* ErCu(TeO3)2Cl (P21/c): HSE06 (remark: 4f levels left out) computed least direct gap 3.88 eV
* HfCr2 (Fd-3m): r2SCAN elastic constant (C11) 147 GPa, elastic constant (C12) 21.5 GPa, elastic constant (C44) 70.9 GPa
* Mn₅Al (Cmmm): r2SCAN field gradient Vzz (Al) 0.36 ×10²¹ V/m², field gradient's asymmetry (Al) 0.76, quadrupole coupling size (Al) 1.27 MHz, highest NQR line (Al) 0.351 MHz
* beta-iron tetraphosphide (C2/c): r2SCAN mean Bader charge (Fe) 0.37 e, mean Bader charge (P) -0.09 e
* Tl₅AsBr₈ (F4̄3m): r2SCAN+rVV10 distance to the next valence band 0.63 eV
* Y₃AsS₆ (Cmc2₁): r2SCAN mean Bader charge (Y) 2.05 e, mean Bader charge (As) 0.91 e, mean Bader charge (S) -1.18 e
* Ag₂PtCl₂F₄ (C2/m): r2SCAN shifted to the HSE06 gap computed onset above band gap 0.45 eV, onset of direct absorption at 10 per μm 3.52 eV, direct absorption at 589 nm 0.00 per μm, efficiency of an ideal solar cell 0.5 μm thick by direct absorption 4.3 %
* Sc₂Co₅InB₂ (P4/mbm): r2SCAN shear modulus 105 GPa, Young's modulus 261 GPa, Poisson ratio 0.24, density 7.32 g/cm³, hydrostatic bulk modulus 170 GPa, universal anisotropy index 0.03
* NaCa2AcS4 (P2/m): r2SCAN+rVV10 mean Bader charge (Na) 0.86 e, mean Bader charge (Ca) 1.52 e, mean Bader charge (Ac) 2.04 e, mean Bader charge (S) -1.49 e
* LiUVO₆ (P1̄): r2SCAN distance to the next valence band 0.01 eV
* rutile manganese dioxide: r2SCAN+U field gradient Vzz (Mn) 1.13 ×10²¹ V/m², field gradient's asymmetry (Mn) 0.65, quadrupole coupling size (Mn) 9.04 MHz, highest NQR line (Mn) 2.54 MHz, field gradient Vzz (O) -11.4 ×10²¹ V/m², field gradient's asymmetry (O) 0.30
* La₅ScAg₄ (P4/mmm): r2SCAN states at the Fermi level 0.90 per eV per atom
* PdAl₅ (I4/mcm): r2SCAN nearest neighbours (Pd–Al) 2.50 Å
* Ba6Sn2NS (Fm-3m): r2SCAN+rVV10 electrons per atom (filled shells, N 2p) 4.8, band centre from the Fermi level (filled shells, N 2p) -1.11 eV, electrons per atom (filled shells, S 3p) 5.3, band centre from the Fermi level (filled shells, S 3p) -3.05 eV
* Sc₄Pd₃In (R3̄m): r2SCAN volume 19 Å³ per atom
* Mg₂Pd₂In₃ (C2/m): r2SCAN formation energy -0.5 eV per atom
* Na₂Sn(BO₃)₂ (R3̄): r2SCAN computed band gap 4.2 eV
* CuVP₂S₆ (P1): r2SCAN+rVV10 elastic constant (C24) -0.1 GPa, elastic constant (C25) 0.8 GPa, elastic constant (C26) 1.7 GPa, elastic constant (C34) -0.2 GPa, elastic constant (C35) 0.6 GPa, elastic constant (C36) -0.8 GPa
* C₁₇H₂₀O₂ (P1̄): HSE06 computed least direct gap 3.80 eV, computed band gap with spin-orbit coupling 3.80 eV
* Cs₂Mg₅Sn₃ (I4/mmm), 119Sn Mössbauer spectroscopy: r2SCAN mean isomer shift against CaSnO3 or SnO2 1.99 mm/s
* MnNiRh₄Ga₂ (P4/mmm): r2SCAN magnetic moment 0.9 μB per atom
* UIBr₃ (C2/m): r2SCAN+rVV10 hole density of states mass 11 m_e, effective density of valence states at 300 K 9.3e+20 per cm³, distance to the next valence band of its spin 0.01 eV
* Sr₅Au₂Si₂ (Cmce): r2SCAN nearest neighbours (Si–Si) 2.45 Å, nearest neighbours (Sr–Au) 3.21 Å, nearest neighbours (Sr–Si) 3.28 Å
* lithium iodate (Pna2₁): r2SCAN mean Bader charge (Li) 0.91 e, mean Bader charge (I) 2.69 e, mean Bader charge (O) -1.20 e
* LiEu2Ge3 (Pnnm): r2SCAN mean Bader basin volume (Li) 3.9 Å³, mean Bader basin volume (Eu) 21.7 Å³, mean Bader basin volume (Ge) 31.1 Å³
* CuAuSn2Se4 (Fmm2): r2SCAN+rVV10 mean Bader basin volume (Cu) 13.4 Å³, mean Bader basin volume (Au) 25.7 Å³, mean Bader basin volume (Sn) 22.1 Å³, mean Bader basin volume (Se) 28.2 Å³
* Ru₂Ga₁₃ (P1̄): r2SCAN mean Bader basin volume (Ru) 18.6 Å³, mean Bader basin volume (Ga) 16.4 Å³
* CaMg₂AgAu₄ (R3̄m): r2SCAN states at Fermi level with spin-orbit coupling 0.29 per eV per atom
* Rb₂PbZnCl₆ (R3̄): r2SCAN+rVV10 nearest neighbours (Zn–Cl) 2.45 Å, nearest neighbours (Pb–Cl) 2.83 Å, nearest neighbours (Rb–Cl) 3.30 Å
* ZnNiOS (P63mc): r2SCAN electron mass (in the ab plane) 2.1 m_e, electron mass (along c) 4.2 m_e
* rock-salt gadolinium monosulfide: r2SCAN states at the Fermi level per eV per atom of its element (Gd 5d) 0.63, states at the Fermi level per eV per atom of its element (Gd 4f) 0.15, states at the Fermi level per eV per atom of its element (S 3p) 0.061
* Na2AgOsCl8 (P2/m): r2SCAN+rVV10 mean Bader basin volume (Na) 9.1 Å³, mean Bader basin volume (Ag) 20.2 Å³, mean Bader basin volume (Os) 13.2 Å³, mean Bader basin volume (Cl) 29.8 Å³